{"compound": "Li3Tl2Br5", "space_group": "C2/m", "method": "r2SCAN", "lowest zone-center optical phonon frequency (negative if imaginary) [cm⁻¹]": 28.85, "average high-frequency dielectric constant": 3.683, "long-wavelength index of refraction (isotropic average)": 1.919}
{"compound": "HfPbSe3Te", "space_group": "P3m1", "system": "+0.8% biaxial strain in the (0001) plane", "method": "r2SCAN+D3(BJ)", "lowest zone-center optical phonon frequency (negative if imaginary) [cm⁻¹]": 17.54}
{"compound": "Ba3Lu4O9", "space_group": "R-3", "method": "PBEsol", "lowest zone-center optical phonon frequency (negative if imaginary) [cm⁻¹]": -115.5, "average high-frequency dielectric constant": 4.418, "long-wavelength index of refraction (isotropic average)": 2.102, "refractive index difference ne − no": 0.050}
{"compound": "CaFe2Si2", "space_group": "I4/mmm", "system": "[100] axis strained uniaxially by +2%", "method": "PBEsol", "lowest zone-center optical phonon frequency (negative if imaginary) [cm⁻¹]": 192.0}
{"compound": "InGa2AlSb2As2", "space_group": "Cm", "system": "[001] axis strained uniaxially by -2%", "method": "PBEsol", "lowest zone-center optical phonon frequency (negative if imaginary) [cm⁻¹]": 43.12}
{"compound": "gadolinium oxyfluoride (GdOF)", "space_group": "P4/nmm", "method": "PBEsol", "lowest zone-center optical phonon frequency (negative if imaginary) [cm⁻¹]": 88.62}
{"compound": "Ba2SrCl6", "space_group": "P-62m", "system": "+3% shear deformation between [1-100] and [0001]", "method": "r2SCAN+D3(BJ)-ATM", "lowest zone-center optical phonon frequency (negative if imaginary) [cm⁻¹]": 56.98, "average high-frequency dielectric constant": 3.125, "long-wavelength index of refraction (isotropic average)": 1.768}
{"compound": "Pb3MgSe4", "space_group": "R-3m", "method": "PET-MAD-S 1.6 (machine-learned potential)", "lowest zone-center optical phonon frequency (negative if imaginary) [cm⁻¹]": 35.93, "average lattice thermal conductivity at 300 K [W/(m K)]": 0.900, "κph(300 K) perpendicular to the c axis [W/(m K)]": 0.852, "c-axis lattice thermal conductivity at 300 K [W/(m K)]": 0.997, "average lattice thermal conductivity of the isotopically pure crystal at 300 K [W/(m K)]": 0.902}